Simulation summary

AlTi3O6 (R3, #146) by PBEsol -> density of states within about 0.4 eV of the Fermi level 0.565 states/eV per atom
TaHgO3 (Pm-3m, #221), neutral O vacancy (VO), 40-atom supercell by PBE -> density of states within about 0.4 eV of the Fermi level 0.246 states/eV per atom
PbSn2Si3Ge6 (Cm, #8) by LDA -> density of states within about 0.4 eV of the Fermi level 0.055 states/eV per atom, energy of mixing from SnSiGe2 and PbSiGe2 in the Cm structure 1.744 meV/atom
CaSb2 (P2_1/m, #11), neutral Sb vacancy (VSb) (8-fold site), 24-atom supercell by PW91 -> density of states within about 0.4 eV of the Fermi level 0.287 states/eV per atom